Simulation summary

Pb4SO3 (space group Pm)
functional: rVV10
remark: doubtful: the cell and its end members may not have kept one structure
enthalpy of mixing ΔH_mix from the Pbcm end members PbO and PbS: 152.6 meV/atom